Q: What does r²SCAN give for 2H-copper scandium oxide in P6_3/mmc?
A: The shear elastic modulus is 49.2 GPa, the modulus of elasticity in tension is 133 GPa, the Poisson's ratio σ is 0.35, the D_calc is 4.59 g/cm^3, the inverse volume compressibility is 143 GPa and the universal anisotropy index A^U is 3.2.